3R-GaSe, vanadium replacing gallium (site 2 of 2), 12.5% V-doped; r2SCAN+rVV10; total spin moment per cell: 2 Bohr magnetons; maximum site-projected spin moment: 1.919 Bohr magnetons
BiNbO4 (P-1), molybdenum replacing bismuth (Mo_Bi) (6-fold site), 1/4 substitution; r2SCAN; total spin moment per cell: 3 Bohr magnetons; maximum site-projected spin moment: 1.868 Bohr magnetons